Calculated properties

DD-r2SCAN run on IGZO (No. 10), Hf_In–V_Ga center, cation-ordered structure, lowest-energy configuration for each charge state (remark: the supercell may bias an open shell's anisotropy; not checked against measurements) finished: change in formation energy per unit tensile biaxial strain in the (001) plane for charge state -1 with the Fermi level at the valence band maximum = -144 meV/%, linear coefficient of E_f(ε) for uniaxial stress in the [100] direction, ε > 0 in tension, charge state -1, εF at the VBM = -19 meV/%
DD-r2SCAN run on monoclinic hafnium oxide (No. 14), vanadium substitutional on Hf, charge-state-specific ground-state geometry (remark: the supercell may bias an open shell's anisotropy; not checked against measurements) finished: dE_f/dε for biaxial strain in the (001) plane, tension positive, q = 0 = 143 meV/%, slope of defect formation energy vs. axial tensile strain, uniaxial stress in the [100] direction, q = 0 = 41 meV/%